Simulation summary

- delafossite CuGaO2: HSE06 unit cell dimension a 2.980 Å, c-axis length 17.14 Å; vs experimental value: a = 2.977, c = 17.171 Å (delafossite)
- HgSe (space group Pmmn), (100) slab, slab thickness = 6.5 Å: r2SCAN (remark: doubtful: it includes the strain energy of another functional's geometry) surface formation energy 0.20 J m-2